B4 ZnO, Sn_Zn-H_i associate, net spin 0 μB at charge +3 and 1 μB at charge +2, in a metastable form at charge +3
functional: DD-r2SCAN
remark: one charge is never the lowest (negative U); the pair isn't bound at some charges; one vibration describes it poorly; from an extrapolated curve; such values missed their lab check
Huang Rhys factor (charge +2, from the geometry of charge +3): 21

alpha-quartz SiO2, N_O-Li_i associate, net spin 1 μB at charge -1 and 0 μB at charge -2, in a metastable form at charge -2
functional: DFT (r2SCAN)
remark: one charge is never the lowest (negative U); the pair isn't bound at some charges; one vibration describes it poorly; from an extrapolated curve; such values missed their lab check
Huang Rhys factor (charge -2, from the geometry of charge -1): 44

h-BN in P63/mmc, Si on B's site, net spin 0 μB at charge +1 and 1 μB at charge 0
functional: hybrid DFT (HSE06)
remark: one vibration describes it poorly; such values missed their lab check
Huang Rhys factor (charge +1, from the geometry of charge 0): 41
effective phonon energy (charge +1, along the +1/0 configuration coordinate): 43 meV
effective phonon energy (charge 0, along the +1/0 configuration coordinate): 26 meV
emission width at 0 K (hole capture at charge 0): 0.45 eV

diamond cubic Si in Fd-3m, cubic, Si_i, net spin 1 μB at charge +1 and 0 μB at charge 0, in a metastable form at charge 0
functional: DD-r2SCAN
remark: one charge is never the lowest (negative U); one vibration describes it poorly; such values missed their lab check
Huang Rhys factor (charge +1, from the geometry of charge 0): 23
effective phonon energy (charge +1, along the +1/0 configuration coordinate): 18 meV
Huang Rhys factor (charge 0, from the geometry of charge +1): 17
effective phonon energy (charge 0, along the +1/0 configuration coordinate): 12 meV
emission width at 0 K (electron capture at charge +1): 0.10 eV
emission width at 0 K (hole capture at charge 0): 0.18 eV

wurtzite GaN in P63mc, Be on Ga's site next to Zn on Ga's site, net spin 0 μB at charge 0 and 1 μB at charge -1
functional: HISS
remark: one charge is never the lowest (negative U); a lower electronic state was found; one vibration describes it poorly; such values missed their lab check
Huang Rhys factor (charge 0, from the geometry of charge -1): 21
effective phonon energy (charge 0, along the 0/-1 configuration coordinate): 61 meV
effective phonon energy (charge -1, along the 0/-1 configuration coordinate): 57 meV